Relaxed structures from a DFT study of the ligand transfer F* + BCl3 → Cl* + BFCl2, which hands Cl to a top Sn atom (originally bonded to 6 F; already with 2 Cl in place of as many F) on SnF4(001)

They can include metastable forms and reference structures, such as a clean host or a free molecule. Learned potentials proposed many of the starting structures, and made any amorphous part.

A slab (BCl5F118Sn30), relaxed in r2SCAN+rVV10 with the first 40 atoms held:
154
Lattice="12.8433 0 0 0.0001 12.8432 0 0 0 27.5" pbc="T T F"
F 6.421 -0.001 6
F 2.568 1.284 6
F 11.558 2.568 6
F 7.705 3.852 6
F 3.853 5.136 6
F 0 6.421 6
F 8.99 7.705 6
F 5.137 8.99 6
F 1.284 10.274 6
F 10.274 11.558 6
Sn 6.421 -0.001 7.871
F 4.495 0.642 7.851
F 10.916 0.641 7.852
Sn 2.568 1.284 7.872
F 0.641 1.926 7.852
F 7.064 1.926 7.851
Sn 11.558 2.568 7.872
F 3.21 3.21 7.852
F 9.632 3.211 7.852
Sn 7.705 3.852 7.871
F 5.779 4.495 7.852
F 12.201 4.494 7.852
Sn 3.852 5.137 7.871
F 1.926 5.779 7.852
F 8.348 5.779 7.852
Sn -0.001 6.421 7.871
F 4.495 7.063 7.851
F 10.916 7.063 7.852
Sn 8.99 7.705 7.872
F 0.642 8.347 7.852
F 7.063 8.348 7.852
Sn 5.137 8.989 7.871
F 3.21 9.632 7.852
F 9.633 9.632 7.852
Sn 1.284 10.274 7.872
F 5.779 10.916 7.852
F 12.201 10.916 7.852
Sn 10.274 11.558 7.872
F 1.927 12.2 7.852
F 8.348 12.2 7.852
F 6.418 -0.001 9.76
F 2.568 1.281 9.763
F 5.141 2.554 9.801
F 11.552 2.563 9.761
F 7.7 3.847 9.761
F 1.282 3.86 9.793
F 3.858 5.134 9.761
F 10.269 5.136 9.811
F 6.428 6.428 9.812
F 12.838 6.424 9.761
F 2.574 7.699 9.804
F 8.993 7.712 9.762
F 5.145 8.995 9.761
F 11.556 9.004 9.802
F 1.284 10.275 9.762
F 3.868 11.569 9.807
F 10.276 11.557 9.761
F 12.831 12.829 9.792
F 8.979 1.269 9.865
F 7.712 10.288 9.873
Sn -0.001 0.004 11.68
F 4.522 0.634 11.743
F 10.904 0.611 11.726
F 0.598 1.943 11.659
F 7.049 1.894 11.745
Sn 5.136 2.573 11.689
F 3.209 3.217 11.675
F 9.626 3.214 11.697
Sn 1.281 3.855 11.683
F 5.794 4.495 11.687
F 12.197 4.494 11.696
Sn 10.272 5.134 11.701
F 1.922 5.78 11.686
F 8.348 5.78 11.709
Sn 6.424 6.425 11.702
F 4.501 7.068 11.701
F 10.907 7.063 11.688
Sn 2.572 7.704 11.694
F 0.646 8.344 11.678
F 7.063 8.349 11.719
Sn 11.562 8.984 11.69
F 3.256 9.615 11.67
F 9.647 9.657 11.738
F 12.187 10.921 11.743
Sn 3.854 11.554 11.696
F 1.923 12.193 11.676
Sn 8.988 1.285 11.757
Sn 7.71 10.276 11.764
F 5.793 10.948 11.753
F 8.332 12.207 11.778
F 2.467 1.326 13.529
F 0 0.036 13.567
F 9.009 1.346 13.644
F 5.136 2.608 13.576
F 1.269 3.857 13.572
F 10.268 5.133 13.592
F 3.842 5.153 13.613
F 6.424 6.415 13.592
F 12.841 6.419 13.633
F 2.578 7.687 13.583
F 11.574 8.952 13.576
F 1.421 10.197 13.567
F 3.844 11.543 13.581
F 11.487 2.568 13.678
F 7.724 3.823 13.672
F 8.999 7.715 13.67
F 5.15 9.004 13.689
F 7.704 10.217 13.651
F 10.067 11.622 13.844
F 6.66 12.744 14.011
F 4.429 0.731 15.247
F 12.303 10.938 15.202
Sn 2.507 1.295 15.421
F 0.587 1.885 15.506
F 3.133 3.228 15.494
F 5.743 4.441 15.513
F 12.233 4.481 15.533
Sn 3.841 5.131 15.503
F 1.939 5.825 15.539
F 8.292 5.794 15.545
Sn 0.001 6.414 15.523
F 0.601 8.353 15.539
Sn 1.332 10.249 15.457
F 1.985 12.175 15.456
Sn 11.525 2.576 15.566
Sn 7.681 3.859 15.559
F 4.562 7.03 15.556
F 10.896 6.958 15.574
Sn 9.009 7.696 15.559
F 7.119 8.443 15.591
Sn 5.159 8.974 15.577
F 3.198 9.499 15.63
F 9.868 9.531 15.646
F 10.876 0.654 15.67
F 7.094 1.928 15.698
F 9.617 3.262 15.69
F 5.541 10.96 15.705
Sn 10.434 11.498 15.696
Sn 6.242 0.052 15.851
Cl 8.294 11.888 16.792
F 2.561 1.259 17.294
F 1.203 10.342 17.322
F 11.664 2.615 17.431
F 7.587 3.973 17.433
F 3.84 5.099 17.376
F 0.018 6.412 17.397
F 8.977 7.662 17.432
F 5.189 8.899 17.449
F 11.062 11.362 17.469
Cl 5.574 0.378 18.007
Cl 9.113 1.627 19.1
Cl 9.97 4.496 19.518
B 8.801 3.229 19.74
Cl 7.351 3.512 20.651

A slab (BCl5F118Sn30), relaxed in r2SCAN+rVV10 with the first 40 atoms held:
154
Lattice="12.8433 0 0 0.0001 12.8432 0 0 0 27.5" pbc="T T F"
F 6.421 -0.001 6
F 2.568 1.284 6
F 11.558 2.568 6
F 7.705 3.852 6
F 3.853 5.136 6
F 0 6.421 6
F 8.99 7.705 6
F 5.137 8.99 6
F 1.284 10.274 6
F 10.274 11.558 6
Sn 6.421 -0.001 7.871
F 4.495 0.642 7.851
F 10.916 0.641 7.852
Sn 2.568 1.284 7.872
F 0.641 1.926 7.852
F 7.064 1.926 7.851
Sn 11.558 2.568 7.872
F 3.21 3.21 7.852
F 9.632 3.211 7.852
Sn 7.705 3.852 7.871
F 5.779 4.495 7.852
F 12.201 4.494 7.852
Sn 3.852 5.137 7.871
F 1.926 5.779 7.852
F 8.348 5.779 7.852
Sn -0.001 6.421 7.871
F 4.495 7.063 7.851
F 10.916 7.063 7.852
Sn 8.99 7.705 7.872
F 0.642 8.347 7.852
F 7.063 8.348 7.852
Sn 5.137 8.989 7.871
F 3.21 9.632 7.852
F 9.633 9.632 7.852
Sn 1.284 10.274 7.872
F 5.779 10.916 7.852
F 12.201 10.916 7.852
Sn 10.274 11.558 7.872
F 1.927 12.2 7.852
F 8.348 12.2 7.852
F 6.418 0 9.76
F 2.568 1.282 9.763
F 5.141 2.554 9.802
F 11.552 2.563 9.761
F 7.7 3.847 9.761
F 1.281 3.86 9.793
F 3.858 5.134 9.761
F 10.269 5.136 9.813
F 6.428 6.427 9.811
F 12.838 6.424 9.761
F 2.574 7.698 9.804
F 8.993 7.712 9.762
F 5.145 8.995 9.76
F 11.556 9.003 9.802
F 1.284 10.275 9.762
F 3.868 11.569 9.807
F 10.276 11.557 9.761
F 12.832 12.83 9.791
F 8.979 1.269 9.866
F 7.713 10.288 9.871
Sn -0.001 0.004 11.679
F 4.522 0.634 11.742
F 10.904 0.611 11.726
F 0.598 1.943 11.66
F 7.049 1.895 11.745
Sn 5.136 2.573 11.69
F 3.209 3.216 11.675
F 9.626 3.213 11.698
Sn 1.281 3.854 11.684
F 5.794 4.494 11.689
F 12.197 4.493 11.698
Sn 10.272 5.134 11.703
F 1.922 5.78 11.688
F 8.348 5.78 11.71
Sn 6.424 6.425 11.702
F 4.501 7.067 11.699
F 10.907 7.063 11.69
Sn 2.573 7.704 11.694
F 0.647 8.343 11.678
F 7.063 8.349 11.716
Sn 11.563 8.984 11.69
F 3.254 9.615 11.669
F 9.647 9.656 11.739
F 5.793 10.947 11.75
F 12.187 10.921 11.741
Sn 3.854 11.554 11.695
F 1.923 12.192 11.676
Sn 8.988 1.285 11.757
Sn 7.711 10.276 11.762
F 8.332 12.207 11.778
F 2.47 1.324 13.531
F 0 0.034 13.565
F 9.007 1.346 13.644
F 5.137 2.607 13.576
F 1.268 3.855 13.573
F 10.268 5.133 13.594
F 3.839 5.151 13.618
F 6.423 6.417 13.592
F 12.839 6.42 13.638
F 2.58 7.688 13.584
F 11.576 8.954 13.577
F 1.419 10.195 13.573
F 7.704 10.215 13.649
F 3.845 11.542 13.581
F 11.48 2.566 13.685
F 7.73 3.824 13.678
F 9.001 7.712 13.673
F 5.149 9.006 13.702
F 10.069 11.624 13.846
F 6.655 12.74 14.013
F 12.305 10.949 15.211
F 4.431 0.737 15.252
Sn 2.505 1.293 15.422
F 0.581 1.869 15.501
F 3.125 3.229 15.5
F 5.741 4.435 15.51
F 12.241 4.477 15.535
Sn 3.84 5.129 15.508
F 1.94 5.829 15.544
Sn -0.001 6.413 15.528
F 0.589 8.355 15.545
Sn 1.331 10.247 15.463
F 1.992 12.17 15.459
Sn 11.525 2.575 15.573
Sn 7.681 3.858 15.565
F 8.286 5.796 15.557
F 10.891 6.946 15.582
F 4.568 7.026 15.564
Sn 9.009 7.697 15.562
F 7.12 8.448 15.594
Sn 5.157 8.974 15.591
F 3.192 9.487 15.64
F 9.885 9.524 15.642
F 10.857 0.658 15.681
F 7.106 1.922 15.698
F 9.621 3.274 15.706
F 5.522 10.964 15.714
Sn 10.431 11.498 15.699
Sn 6.241 0.051 15.854
Cl 8.278 11.848 16.784
F 2.555 1.258 17.296
F 1.204 10.341 17.328
F 11.684 2.616 17.436
F 7.571 3.966 17.439
F 3.845 5.095 17.38
F 0.017 6.408 17.402
F 8.975 7.675 17.436
F 5.192 8.902 17.464
F 11.054 11.366 17.474
Cl 5.579 0.384 18.01
Cl 9.135 1.594 19.03
Cl 9.938 4.469 19.509
B 8.797 3.174 19.71
Cl 7.348 3.403 20.638

A slab (BCl5F118Sn30), relaxed in r2SCAN+rVV10 with the first 40 atoms held:
154
Lattice="12.8433 0 0 0.0001 12.8432 0 0 0 27.5" pbc="T T F"
F 6.421 -0.001 6
F 2.568 1.284 6
F 11.558 2.568 6
F 7.705 3.852 6
F 3.853 5.136 6
F 0 6.421 6
F 8.99 7.705 6
F 5.137 8.99 6
F 1.284 10.274 6
F 10.274 11.558 6
Sn 6.421 -0.001 7.871
F 4.495 0.642 7.851
F 10.916 0.641 7.852
Sn 2.568 1.284 7.872
F 0.641 1.926 7.852
F 7.064 1.926 7.851
Sn 11.558 2.568 7.872
F 3.21 3.21 7.852
F 9.632 3.211 7.852
Sn 7.705 3.852 7.871
F 5.779 4.495 7.852
F 12.201 4.494 7.852
Sn 3.852 5.137 7.871
F 1.926 5.779 7.852
F 8.348 5.779 7.852
Sn -0.001 6.421 7.871
F 4.495 7.063 7.851
F 10.916 7.063 7.852
Sn 8.99 7.705 7.872
F 0.642 8.347 7.852
F 7.063 8.348 7.852
Sn 5.137 8.989 7.871
F 3.21 9.632 7.852
F 9.633 9.632 7.852
Sn 1.284 10.274 7.872
F 5.779 10.916 7.852
F 12.201 10.916 7.852
Sn 10.274 11.558 7.872
F 1.927 12.2 7.852
F 8.348 12.2 7.852
F 6.418 0.001 9.76
F 2.569 1.282 9.762
F 5.143 2.549 9.808
F 11.551 2.562 9.76
F 7.701 3.845 9.761
F 1.284 3.864 9.796
F 3.858 5.133 9.761
F 10.266 5.13 9.811
F 6.43 6.425 9.814
F 12.837 6.425 9.761
F 2.569 7.695 9.804
F 8.995 7.712 9.761
F 5.144 8.995 9.76
F 11.559 9.007 9.8
F 1.285 10.275 9.762
F 3.87 11.573 9.806
F 10.276 11.557 9.761
F 12.83 12.824 9.794
F 8.978 1.272 9.866
F 7.712 10.287 9.867
F 0.602 1.942 11.648
Sn 0.001 0.004 11.683
F 10.907 0.613 11.726
Sn 5.137 2.573 11.696
F 3.21 3.218 11.678
F 9.628 3.211 11.709
Sn 1.281 3.854 11.687
F 5.79 4.495 11.687
F 12.198 4.494 11.693
Sn 10.272 5.133 11.702
F 1.926 5.779 11.695
F 8.348 5.779 11.711
Sn 6.424 6.423 11.705
F 4.5 7.064 11.694
F 10.907 7.061 11.681
Sn 2.573 7.704 11.695
F 0.646 8.344 11.684
F 7.061 8.348 11.709
Sn 11.561 8.983 11.688
F 3.255 9.614 11.659
F 9.647 9.657 11.734
F 5.792 10.946 11.747
Sn 3.854 11.552 11.695
F 1.926 12.196 11.674
F 4.52 0.633 11.755
Sn 8.988 1.281 11.758
F 7.05 1.895 11.753
Sn 7.709 10.274 11.758
F 12.187 10.921 11.751
F 8.331 12.205 11.771
F 2.441 1.333 13.528
F 0.011 0.04 13.57
F 9.019 1.342 13.645
F 5.126 2.613 13.582
F 1.273 3.854 13.577
F 10.276 5.134 13.592
F 3.861 5.157 13.633
F 6.418 6.427 13.596
F 12.839 6.405 13.628
F 2.585 7.695 13.585
F 11.561 8.941 13.574
F 1.432 10.215 13.561
F 7.696 10.205 13.646
F 3.844 11.528 13.582
F 11.55 2.564 13.677
F 7.691 3.851 13.669
F 8.993 7.707 13.663
F 5.14 8.997 13.715
F 10.066 11.64 13.821
F 6.671 12.752 13.985
F 4.409 0.663 15.209
F 12.283 10.887 15.166
Sn 2.513 1.301 15.417
F 3.197 3.21 15.491
Sn 3.843 5.134 15.523
F 1.921 5.766 15.533
Sn 0.005 6.422 15.518
F 0.666 8.338 15.502
Sn 1.327 10.259 15.45
F 1.915 12.208 15.477
F 0.627 1.977 15.604
Sn 11.532 2.582 15.566
F 9.597 3.18 15.58
Sn 7.687 3.866 15.559
F 5.774 4.534 15.573
F 12.188 4.503 15.562
F 8.358 5.78 15.552
F 10.921 7.04 15.563
F 4.489 7.057 15.594
Sn 9.007 7.701 15.552
F 7.087 8.361 15.603
Sn 5.156 8.977 15.604
F 3.228 9.612 15.645
F 9.728 9.591 15.614
F 11.04 0.616 15.65
F 6.961 1.983 15.655
F 5.695 10.928 15.697
Sn 10.438 11.505 15.672
Sn 6.246 0.063 15.824
Cl 8.404 12.209 16.806
F 2.645 1.263 17.29
F 1.167 10.315 17.313
F 11.502 2.628 17.438
F 7.709 3.904 17.434
F 3.814 5.081 17.395
F 0.03 6.45 17.39
F 8.995 7.681 17.426
F 11.049 11.264 17.441
F 5.169 8.933 17.479
Cl 5.552 0.321 17.982
Cl 0.192 0.256 19.126
B 1.811 0.316 19.767
Cl 2.794 11.719 19.771
Cl 2.431 1.79 20.451

A slab (Cl2F118Sn30), relaxed in r2SCAN+rVV10 with the first 40 atoms held:
150
Lattice="12.8433 0 0 0.0001 12.8432 0 0 0 27.5" pbc="T T F"
F 6.421 -0.001 6
F 2.568 1.284 6
F 11.558 2.568 6
F 7.705 3.852 6
F 3.853 5.136 6
F 0 6.421 6
F 8.99 7.705 6
F 5.137 8.99 6
F 1.284 10.274 6
F 10.274 11.558 6
Sn 6.421 -0.001 7.871
F 4.495 0.642 7.851
F 10.916 0.641 7.852
Sn 2.568 1.284 7.872
F 0.641 1.926 7.852
F 7.064 1.926 7.851
Sn 11.558 2.568 7.872
F 3.21 3.21 7.852
F 9.632 3.211 7.852
Sn 7.705 3.852 7.871
F 5.779 4.495 7.852
F 12.201 4.494 7.852
Sn 3.852 5.137 7.871
F 1.926 5.779 7.852
F 8.348 5.779 7.852
Sn -0.001 6.421 7.871
F 4.495 7.063 7.851
F 10.916 7.063 7.852
Sn 8.99 7.705 7.872
F 0.642 8.347 7.852
F 7.063 8.348 7.852
Sn 5.137 8.989 7.871
F 3.21 9.632 7.852
F 9.633 9.632 7.852
Sn 1.284 10.274 7.872
F 5.779 10.916 7.852
F 12.201 10.916 7.852
Sn 10.274 11.558 7.872
F 1.927 12.2 7.852
F 8.348 12.2 7.852
F 6.418 0 9.76
F 2.568 1.282 9.762
F 5.142 2.55 9.811
F 11.551 2.562 9.761
F 7.7 3.846 9.761
F 1.283 3.863 9.795
F 3.858 5.134 9.761
F 10.266 5.131 9.809
F 6.429 6.426 9.813
F 12.838 6.425 9.761
F 2.571 7.697 9.802
F 8.994 7.711 9.761
F 5.144 8.995 9.76
F 11.559 9.007 9.799
F 1.285 10.275 9.762
F 3.869 11.573 9.807
F 10.276 11.558 9.761
F 12.832 12.825 9.792
F 8.977 1.271 9.866
F 7.712 10.287 9.867
Sn 0 0.005 11.679
F 10.906 0.612 11.724
F 0.604 1.942 11.651
Sn 5.136 2.573 11.699
F 3.209 3.218 11.678
F 9.623 3.213 11.706
Sn 1.282 3.855 11.686
F 5.792 4.494 11.688
F 12.198 4.496 11.691
Sn 10.272 5.133 11.7
F 1.926 5.779 11.691
F 8.347 5.778 11.711
Sn 6.424 6.423 11.704
F 4.499 7.063 11.697
F 10.906 7.062 11.679
Sn 2.573 7.704 11.692
F 0.645 8.342 11.679
F 7.063 8.347 11.71
Sn 11.561 8.983 11.687
F 3.256 9.614 11.661
F 9.647 9.658 11.732
F 5.793 10.949 11.748
F 12.187 10.921 11.748
Sn 3.855 11.553 11.695
F 1.926 12.198 11.677
F 4.52 0.633 11.754
Sn 8.988 1.283 11.757
F 7.049 1.893 11.754
Sn 7.71 10.274 11.758
F 8.33 12.206 11.773
F 2.454 1.341 13.538
F 0.008 0.041 13.566
F 9.02 1.343 13.644
F 5.127 2.612 13.585
F 1.272 3.86 13.576
F 3.859 5.146 13.63
F 10.273 5.136 13.591
F 6.42 6.422 13.594
F 12.837 6.411 13.628
F 2.581 7.69 13.582
F 11.562 8.941 13.573
F 1.429 10.202 13.552
F 7.696 10.208 13.645
F 3.847 11.531 13.582
F 11.534 2.577 13.66
F 7.687 3.836 13.679
F 8.999 7.713 13.663
F 5.144 8.996 13.689
F 10.058 11.626 13.825
F 6.672 12.76 13.994
F 4.413 0.68 15.232
F 12.287 10.89 15.163
Sn 2.508 1.3 15.429
Sn 1.331 10.257 15.441
F 1.932 12.197 15.447
Sn 11.527 2.583 15.549
F 3.186 3.213 15.512
Sn 3.841 5.133 15.52
F 1.924 5.782 15.526
F 8.339 5.784 15.543
Sn 0.003 6.421 15.517
F 0.65 8.344 15.516
F 11.007 0.624 15.623
F 0.613 1.967 15.563
F 9.599 3.195 15.593
Sn 7.683 3.864 15.568
F 5.767 4.516 15.579
F 12.192 4.5 15.559
F 4.507 7.05 15.568
F 10.917 7.025 15.566
Sn 9.007 7.699 15.552
F 7.096 8.379 15.589
Sn 5.159 8.972 15.577
F 3.223 9.581 15.624
F 9.754 9.582 15.635
F 6.974 1.972 15.691
F 5.674 10.927 15.682
Sn 10.442 11.505 15.674
Sn 6.244 0.054 15.834
Cl 8.393 12.165 16.814
F 2.576 1.243 17.301
F 1.193 10.343 17.306
F 11.526 2.608 17.423
F 7.712 3.921 17.442
F 3.81 5.11 17.392
F 0.03 6.436 17.39
F 8.987 7.668 17.425
F 11.079 11.307 17.439
F 5.175 8.918 17.451
Cl 5.533 0.285 17.99

A slab (Cl3F117Sn30), relaxed in r2SCAN+rVV10 with the first 40 atoms held:
150
Lattice="12.8433 0 0 0.0001 12.8432 0 0 0 27.5" pbc="T T F"
F 6.421 -0.001 6
F 2.568 1.284 6
F 11.558 2.568 6
F 7.705 3.852 6
F 3.853 5.136 6
F 0 6.421 6
F 8.99 7.705 6
F 5.137 8.99 6
F 1.284 10.274 6
F 10.274 11.558 6
Sn 6.421 -0.001 7.871
F 4.495 0.642 7.851
F 10.916 0.641 7.852
Sn 2.568 1.284 7.872
F 0.641 1.926 7.852
F 7.064 1.926 7.851
Sn 11.558 2.568 7.872
F 3.21 3.21 7.852
F 9.632 3.211 7.852
Sn 7.705 3.852 7.871
F 5.779 4.495 7.852
F 12.201 4.494 7.852
Sn 3.852 5.137 7.871
F 1.926 5.779 7.852
F 8.348 5.779 7.852
Sn -0.001 6.421 7.871
F 4.495 7.063 7.851
F 10.916 7.063 7.852
Sn 8.99 7.705 7.872
F 0.642 8.347 7.852
F 7.063 8.348 7.852
Sn 5.137 8.989 7.871
F 3.21 9.632 7.852
F 9.633 9.632 7.852
Sn 1.284 10.274 7.872
F 5.779 10.916 7.852
F 12.201 10.916 7.852
Sn 10.274 11.558 7.872
F 1.927 12.2 7.852
F 8.348 12.2 7.852
F 2.568 1.284 9.762
F 8.995 1.28 9.827
F 5.136 2.566 9.797
F 11.556 2.561 9.762
F 7.705 3.843 9.762
F 1.28 3.859 9.807
F 3.856 5.14 9.761
F 10.271 5.13 9.816
F 6.431 6.424 9.811
F 12.84 6.423 9.761
F 2.568 7.703 9.814
F 8.994 7.707 9.762
F 5.144 8.997 9.761
F 11.553 9.003 9.825
F 1.278 10.277 9.762
F 7.715 10.268 9.824
F 3.849 11.565 9.8
F 10.269 11.558 9.761
F 6.423 12.841 9.759
F 12.826 12.835 9.817
Sn 12.84 0.003 11.707
F 4.523 0.635 11.711
F 10.897 0.598 11.74
Sn 8.986 1.284 11.717
F 0.63 1.931 11.688
F 7.035 1.864 11.71
Sn 5.131 2.575 11.687
F 3.21 3.223 11.682
F 9.641 3.201 11.713
Sn 1.283 3.856 11.698
F 5.789 4.491 11.683
F 12.199 4.487 11.704
Sn 10.275 5.134 11.706
F 1.928 5.781 11.705
F 8.347 5.763 11.713
Sn 6.423 6.418 11.701
F 4.505 7.082 11.698
F 10.919 7.059 11.696
Sn 2.572 7.707 11.704
F 7.073 8.342 11.711
F 0.646 8.355 11.701
Sn 11.559 8.985 11.714
F 3.227 9.63 11.679
F 9.642 9.664 11.743
Sn 7.703 10.269 11.714
F 5.793 10.976 11.705
Sn 3.846 11.558 11.69
F 1.922 12.205 11.69
F 8.32 12.205 11.736
F 12.176 10.924 11.753
F 0.009 0.001 13.594
F 2.566 1.328 13.601
F 8.938 1.264 13.601
F 5.124 2.557 13.573
F 7.655 3.728 13.639
F 1.287 3.851 13.586
F 10.292 5.11 13.593
F 3.908 5.171 13.635
F 6.431 6.418 13.587
F 2.582 7.715 13.591
F 11.566 8.985 13.601
F 5.14 9.112 13.646
F 1.395 10.26 13.631
F 7.653 10.298 13.598
F 3.87 11.596 13.576
F 11.58 2.479 13.684
F 0.004 6.43 13.65
F 9.059 7.693 13.653
F 9.97 11.611 13.971
F 4.552 0.663 15.448
F 8.329 5.645 15.449
F 7.132 8.39 15.448
F 12.25 10.894 15.369
Sn 2.612 1.351 15.488
F 9.629 3.081 15.5
F 3.236 3.289 15.54
Sn 7.665 3.64 15.529
F 12.218 4.473 15.546
Sn 3.927 5.245 15.524
F 1.967 5.801 15.528
Sn 0.033 6.413 15.54
F 4.56 7.177 15.502
Sn 8.977 7.566 15.539
Sn 5.254 9.175 15.533
Sn 1.346 10.297 15.52
F 1.961 12.249 15.53
F 6.997 1.714 15.585
F 0.67 1.93 15.602
Sn 11.569 2.53 15.573
F 5.798 4.445 15.598
F 10.936 7.018 15.6
F 0.686 8.357 15.566
F 3.282 9.687 15.648
F 5.871 11.129 15.562
F 10.967 0.567 15.74
F 9.672 9.527 15.73
Sn 10.352 11.448 15.808
Sn 5.925 0.139 16.854
Cl 8.239 12.213 17.1
F 2.691 1.324 17.361
F 11.558 2.609 17.443
F 7.894 3.84 17.378
F 3.901 5.251 17.396
F 0.058 6.404 17.411
F 8.89 7.506 17.408
F 5.384 8.913 17.383
F 1.242 10.348 17.388
F 10.869 11.268 17.606
Cl 4.566 11.637 18.143
Cl 5.812 1.955 18.266

A slab (BCl5F118Sn30), relaxed in r2SCAN+rVV10 with the first 40 atoms held:
154
Lattice="12.8433 0 0 0.0001 12.8432 0 0 0 27.5" pbc="T T F"
F 6.421 -0.001 6
F 2.568 1.284 6
F 11.558 2.568 6
F 7.705 3.852 6
F 3.853 5.136 6
F 0 6.421 6
F 8.99 7.705 6
F 5.137 8.99 6
F 1.284 10.274 6
F 10.274 11.558 6
Sn 6.421 -0.001 7.871
F 4.495 0.642 7.851
F 10.916 0.641 7.852
Sn 2.568 1.284 7.872
F 0.641 1.926 7.852
F 7.064 1.926 7.851
Sn 11.558 2.568 7.872
F 3.21 3.21 7.852
F 9.632 3.211 7.852
Sn 7.705 3.852 7.871
F 5.779 4.495 7.852
F 12.201 4.494 7.852
Sn 3.852 5.137 7.871
F 1.926 5.779 7.852
F 8.348 5.779 7.852
Sn -0.001 6.421 7.871
F 4.495 7.063 7.851
F 10.916 7.063 7.852
Sn 8.99 7.705 7.872
F 0.642 8.347 7.852
F 7.063 8.348 7.852
Sn 5.137 8.989 7.871
F 3.21 9.632 7.852
F 9.633 9.632 7.852
Sn 1.284 10.274 7.872
F 5.779 10.916 7.852
F 12.201 10.916 7.852
Sn 10.274 11.558 7.872
F 1.927 12.2 7.852
F 8.348 12.2 7.852
F 6.418 0 9.76
F 2.567 1.282 9.763
F 5.142 2.555 9.802
F 11.553 2.562 9.76
F 7.7 3.847 9.761
F 1.281 3.859 9.793
F 3.858 5.134 9.761
F 10.268 5.134 9.817
F 6.427 6.426 9.81
F 12.838 6.424 9.76
F 2.573 7.699 9.804
F 8.993 7.711 9.761
F 5.145 8.995 9.76
F 11.556 9.005 9.803
F 1.283 10.275 9.762
F 3.868 11.569 9.806
F 10.277 11.557 9.761
F 12.831 12.829 9.788
F 8.98 1.268 9.87
F 7.714 10.289 9.871
Sn 0 0.004 11.676
F 4.528 0.631 11.74
F 10.906 0.613 11.73
F 0.596 1.944 11.66
F 7.05 1.896 11.748
Sn 5.136 2.572 11.69
F 3.21 3.219 11.673
F 9.625 3.213 11.699
Sn 1.281 3.855 11.683
F 5.797 4.493 11.692
F 12.197 4.495 11.696
Sn 10.272 5.133 11.708
F 1.918 5.782 11.685
F 8.348 5.779 11.71
Sn 6.424 6.425 11.7
F 4.5 7.066 11.698
F 10.908 7.061 11.687
Sn 2.572 7.704 11.694
F 0.645 8.34 11.68
F 7.064 8.348 11.713
Sn 11.561 8.983 11.691
F 3.254 9.614 11.665
F 9.646 9.655 11.739
F 5.793 10.947 11.747
F 12.186 10.921 11.745
Sn 3.855 11.553 11.694
F 1.924 12.192 11.673
Sn 8.988 1.285 11.762
Sn 7.71 10.276 11.762
F 8.33 12.207 11.778
F 2.487 1.323 13.511
F 0.004 0.038 13.562
F 9.01 1.344 13.649
F 5.138 2.605 13.576
F 1.268 3.859 13.573
F 10.27 5.141 13.599
F 3.827 5.155 13.606
F 6.425 6.42 13.591
F 12.835 6.406 13.649
F 2.577 7.688 13.584
F 11.569 8.944 13.577
F 1.423 10.195 13.559
F 7.695 10.208 13.649
F 3.849 11.537 13.581
F 11.467 2.601 13.683
F 7.753 3.821 13.68
F 9.003 7.708 13.677
F 5.142 9.006 13.694
F 10.054 11.617 13.834
F 6.672 12.748 14.016
F 4.426 0.703 15.245
F 12.292 10.915 15.177
Sn 2.51 1.295 15.404
Sn 1.328 10.253 15.448
F 1.961 12.184 15.44
F 0.605 1.926 15.452
F 3.165 3.218 15.487
F 5.756 4.482 15.471
Sn 3.842 5.129 15.496
Sn 0 6.416 15.539
F 0.626 8.346 15.534
F 10.927 0.639 15.628
Sn 11.53 2.576 15.57
Sn 7.682 3.863 15.566
F 12.195 4.493 15.582
F 1.928 5.792 15.553
F 8.334 5.783 15.564
F 4.526 7.04 15.553
F 10.906 7 15.596
Sn 9.006 7.699 15.566
F 7.1 8.402 15.585
Sn 5.154 8.972 15.583
F 3.207 9.542 15.632
F 9.807 9.56 15.642
F 7.046 1.95 15.702
F 9.605 3.218 15.741
F 5.61 10.942 15.71
Sn 10.435 11.503 15.685
Sn 6.246 0.053 15.855
Cl 8.349 12.039 16.827
F 2.544 1.261 17.278
F 1.194 10.35 17.313
F 11.727 2.519 17.429
F 7.519 3.992 17.435
F 3.864 5.087 17.369
F 0.021 6.432 17.413
F 8.961 7.693 17.439
F 5.178 8.898 17.456
F 11.079 11.34 17.451
Cl 5.55 0.347 18.008
Cl 10.228 4.894 18.863
Cl 9.205 2.065 19.257
B 9.084 3.782 19.571
Cl 7.869 4.371 20.661
